Simulation summary

* N vacancy close to the GaN(0001)/Al₂SiO₅ interface, 0.8 Å into the GaN from interface 2, the N face, (000-1), of GaN against Al2SiO5, at a site bonded to 3 Ga + 1 Si: DFT (r2SCAN) (remark: one site in one model; includes a wider rearrangement of the stack; the same calculation in HSE06 missed its lab check) effective correlation energy U (negative for negative-U behavior), charge state +2 -0.02 eV, effective correlation energy U (negative for negative-U behavior), charge state +1 2.64 eV, effective correlation energy U (negative for negative-U behavior), charge state 0 -0.07 eV, effective correlation energy U (negative for negative-U behavior), charge state -1 0.76 eV
* PtCl₂(CO)₂(ads) → PtCl(CO)₂(ads) + Cl(ads) on Si-terminated PtSi(011), axes b < a < c, at an Si precoverage of 15.8 nm⁻², 1.58 nm² cell: rev-vdW-DF2 (remark: the barrier may be too high, as the path starts above the reactants' lowest state; the saddle has no imaginary mode on a rigid slab; the search may have missed a lower arrangement of the layer; the saddle is mainly another motion than the bond's breaking) length of the breaking Pt-Cl bond in the transition state 2.39 angstrom, net atomic Bader charges summed over the adsorbate in the transition state -1.34 e, zero-point energy correction to the forward activation energy -0.03 eV
* Al7BN8 in Cm, Na on Al's site, an ordered alloy, on the 4b site with 4 N neighbours at a mean 1.90 Å: hybrid DFT (HSE06) (remark: this charge state isn't settled) d_NN(Na–N) at q = +2 2.15 angstrom, Na off-site displacement, q = +2 0.96 angstrom, d_NN(Na–N) at q = +1 2.12 angstrom, Na off-site displacement, q = +1 0.80 angstrom, d_NN(Na–N) at q = -1 2.17 angstrom, Na off-site displacement, q = -1 0.10 angstrom
* the transition state of the gas-phase ligand exchange RhF6 + SiH3N(CH3)2 → Rh(N(CH3)2)F5 + SiH3F, quartet path: ωB97X-D3(BJ) Rh-F distance (breaking bond) 2.42 angstrom, breaking-bond Rh-F MBO 0.18, Si-N distance (breaking bond) 2.73 angstrom, breaking-bond Si-N MBO 0.09, incipient Rh–N bond distance 2.89 angstrom, MBO of the forming Rh–N bond 0.13
* interstitial H atom close to the interface of amorphous HfO₂ with single-layer WS₂, 0.4 Å into the monolayer WS2 from interface 2, bonded to 1 O at charge +1, bonded to 1 Hf at charge -1, Fermi level at the VBM of monolayer WS2, against H2 molecules: HISS (remark: one site in one model; not checked against measurements) E^f (q = +1) -2.53 eV, E^f (q = 0) 1.90 eV, E^f (q = -1) 3.27 eV
* Pd on one Ti site 4.2 Å below the TiN(100) surface: r2SCAN+rVV10 on rescaled rev-vdW-DF2 geometries (remark: the same calculation in rev-vdW-DF2 missed its lab check on pure metals) substitutional energy of Pd at the Ti site (μ_Pd and μ_Ti from the pure solids) 6.28 eV
* Sn(NMe2)4 adsorbed on Ge(100)-(2×1), with one OH and one H on each dimer, and every OH on the same side of the row, coverage 0.78 per nm², intact: r2SCAN+rVV10 (remark: at best metastable, as a reacted form is lower in r2SCAN+rVV10) Bader charge on the adsorbate (net, positive for electron loss) 0.10 e, E_vac(after adsorption) − E_vac(before adsorption) -0.23 eV
* argutite (germania), substitutional W impurity at the Ge site (W_Ge), charge +1, spin 1/2, about D2h symmetry, nucleus: W with 6 O at 1.92 to 1.94 Å, part of the defect and with the most spin: DD-PBE0 on HSE06 geometries (remark: transition-metal guests' couplings missed their lab check; the orbital term is left out, and may be large; the isotropic part lacks core polarization) b(¹⁸³W) (hyperfine tensor with A∥ = a + 2b) -33.9 MHz
* tetragonal rutile stannic oxide, Sb–In defect pair (Sb_Sn–In_Sn), charge +1, spin 1/2, about Cs symmetry, nucleus: O with 2 Sn at 2.15 to 2.17 Å and 1 In at 2.28 Å, with the most spin: hybrid DFT (HSE06) ¹⁷O Fermi contact term -52.1 MHz, ¹⁷O dipolar hyperfine coupling T (A∥ = a_iso + 2T) -131 MHz, C_Q(¹⁷O) -13.5 MHz, quadrupolar asymmetry parameter η_Q 0.28, spin density integrated over the atom's Voronoi cell 0.895 electrons, l = 0 projected spin population in the atom's PAW sphere 0.013 electrons
* H-decorated O vacancy near the interface of amorphous HfO₂ on amorphous SiO₂ (interface model 2), 0.3 Å into the amorphous HfO2 from interface 1: TASK (remark: one site in one model; the passivant doesn't stay bonded at the defect; an unsure charge correction; the same calculation in HSE06 missed its lab check) (+3/+1) charge transition level above the a-HfO₂ VBM 2.45 eV
* 4H-silicon carbide in P6₃mc, O–S defect pair (Oᵢ–S_C), 4H polytype, charge +1, spin 1/2, on the quasi-cubic site of C, about C1 symmetry, nucleus: Si with 1 O at 1.78 Å and 4 C at 1.90 to 1.95 Å, 1.9 Å from the atom with the most spin: DD-PBE0 on HSE06 geometries (remark: this charge is never the stable one; the isotropic part lacks core polarization) ²⁹Si isotropic hyperfine coupling constant 17.2 MHz, anisotropic HF interaction constant b for ²⁹Si (defined by A∥ = a + 2b) -0.58 MHz
* hydrogen transfer from CH₃C(O)CHC(CH₂)O* to the Sc/Si-terminated ScSi(010) surface (c < a < b axis convention) to give CH₂C(O)CHC(CH₂)O* and H*: rev-vdW-DF2 length of the breaking C-H bond in the transition state 1.70 angstrom, abs(ν_imag) at the TS, rigid slab 924 1/cm, net atomic Bader charges summed over the adsorbate in the transition state -2.08 e, zero-point energy correction to the forward activation energy -0.19 eV
* cubic BN (F-43m) with Zn at 1.56% of the B positions and a dopant density of 1.3 × 10²¹ /cm³, periodic array of neutral dopants, at the undoped r2SCAN lattice, no spin-orbit coupling: DFT (r2SCAN) (remark: not checked against measurements; its carriers are neither clearly free nor bound) M_tot per dopant 0.98 Bohr magnetons, Zn local moment 0.12 Bohr magnetons, spin moment on the atoms adjacent to Zn 0.37 Bohr magnetons
* aminated monoclinic HfO₂(001) with 3.8 bridging NH₂ and 3.8 bridging OH per nm², band of the wag of NH2 bonded to two Hf (mixed with the Mo-O stretch of O bonded to Hf and Mo; one mode per cell) at the reacting site after the step N-H* + MoO2Cl2 → N-MoO2Cl* + HCl, 1.1 nm² cell: r2SCAN+rVV10 (remark: the product may have lower forms) proportion of the band due to the named motion 42 %
* silicon-I, substitutional Er (Er_Si), charge -1, Er relaxed off the site: PBEsol (partly with r2SCAN force constants) + T-matrix (remark: not checked against measurements; from a small supercell, whose images affect the defect strongly; rough, as it relaxed to another structure than r2SCAN's; that move may be an artifact of one k-point; rough, as its distortion may be an artifact of one k-point) ν_res, lowest resonant scattering frequency of phonons, sharp or broad, from phase shifts 1.1 THz
* cyclo[CH₂CHCHCHCHCH] on O-precovered Ru(10-15) (11.8 O per nm²), 1.35 nm² cell: rev-vdW-DF2 (remark: an adsorbed state may be short-lived; the search may have missed a lower arrangement of the layer) Bader charge on the adsorbate (net) 0.41 e, work function change upon adsorption, ΔΦ -1.08 eV, top harmonic vibrational frequency of the adsorbed species 3106 1/cm
* amorphous In-Ga oxide (In:Ga = 2:1), Ga atom (neighbours O at 1.83, 1.85 and 1.90 Å; H at 1.57 Å; nearest metal Ga at 3.04 Å; 1.57 Å from the defect) at an O vacancy holding one H (charge -1; as H on metal; the missing O was bonded to 2 In and 2 Ga; nearest metals In at 1.9 Å, Ga at 1.9 Å, Ga at 2.1 Å, In at 2.6 Å and Ga at 3.5 Å): DFT (r2SCAN) (remark: not checked against measurements; a learned potential made the glass; metals trap two of the electrons, and in HSE06 such forms are almost never as stable as charge +1; without the cell's charged background, about 0.2 eV higher per unit of positive charge; with the core hole its sign may differ) initial-state ΔBE(Ga 1s) vs. the Ga mean in the defect-free film 0.27 eV, Ga 1s BE shift (initial state only, same atom, defective minus pristine) -0.23 eV
* bare ZnS(110) (zinc-blende phase), etch step Cl2(g) → Cl (on 1 S) + Cl (on 1 Zn) (Cl2 breaking its Cl-Cl bond), 1.22 nm² cell: r2SCAN+rVV10 (remark: not checked against measurements; no saddle was found; the barrier from the intact adsorbed state is unknown) activation energy from the initial state 0.00 eV
* gaseous SiH2(NEt2), name: (diethylamido)dihydridosilicon: G0W0@ωB97X-D3(BJ)//ωB97X-D3(BJ) (remark: not checked against measurements) electron binding energy of occupied level 13, numbered downward from the highest with degenerate levels taken together 14.7 eV, electron binding energy of occupied level 14, numbered downward from the highest with degenerate levels taken together 15.8 eV, electron binding energy of occupied level 15, numbered downward from the highest with degenerate levels taken together 16.3 eV, electron binding energy of occupied level 16, numbered downward from the highest with degenerate levels taken together 17.7 eV, electron binding energy of occupied level 17, numbered downward from the highest with degenerate levels taken together 19.4 eV, electron binding energy of occupied level 18, numbered downward from the highest with degenerate levels taken together 21.2 eV
* ZB gallium(III) arsenide, S–Be defect pair (S_As–Be_Ga), charge 0, atom: As with 1 Be at 2.30 Å and 3 Ga at 2.44 to 2.46 Å, 2.3 Å from the defect: HSE06 ΔSCF on r2SCAN geometries (remark: such values missed their lab check; one k-point can split like atoms by about 0.3 eV) As 3d BE shift vs. pristine crystal -0.22 eV
* polar orthorhombic (Pca21) Hf₀.₅Zr₀.₅O₂ with Gd on 12.5% of the cation sites and compensating vacancies on 3.12% of the O sites, clamped to the polar phase's (111) plane at 0% biaxial strain, in its own lowest orientation, one quasi-random Hf14Zr14Gd4O62 cell: HSE06 on r2SCAN+rVV10 geometries (remark: not checked against measurements; 4f levels left out) highest occupied energy level vs. that of the ferroelectric Pca2_1 film, aligned on the anions 0.00 eV, lowest unoccupied level relative to that of the polar Pca21 film, aligned at the anions 0.00 eV
* PtAl in P213, free-standing 3.1 nm thick (110) film, 54 atomic layers, both faces Al-terminated and cut 0.65 Å above the next Al/Pt layer: PBEsol on rescaled r2SCAN geometries (remark: not checked against measurements) energy ΔE above the bulk crystalline phase (T = 0 K) 0.117 eV per atom, (E − E_bulk)/A at 0 K (A the nominal surface area) 2.01 J m-2
* model 3 of the hollow-site C adatom (Si3≡C•) near the polar-face SiO₂/4H-SiC interface, 0.5 Å into the amorphous SiO2 from interface 1, the Si face, (0001), of 4H-SiC against SiO2, total charge 0, reaction: C• + H2 → C-H + H: DFT (r2SCAN) (remark: one path at one site in one model; the reactants have a lower arrangement; the same calculation in HSE06 missed its lab check) barrier for the forward reaction 0.08 eV
* bare Pt(111) surface, reaction W(CO)5* → W(CO)4* + CO* (further dissociation; following W(CO)6 → W(CO)5* + CO*; the grafted W is bonded to four Pt of the surface), 1.07 nm² cell: rev-vdW-DF2//r2SCAN+rVV10 (remark: not checked against measurements; its electronic state is in doubt) E_rxn 0.10 eV, ΔE_r to the product at the lowest-energy site found -0.20 eV